InSe, 2D slab, +1.5% equibiaxial in-plane strain | PBE | ionization energy 5.9 eV
AlF3 (space group Pm-3m), -1% biaxial strain in the (001) plane | vdW-DF-cx | energy relative to the unstrained cell 2.673 meV/atom | mean in-plane stress, positive in tension -3.592 GPa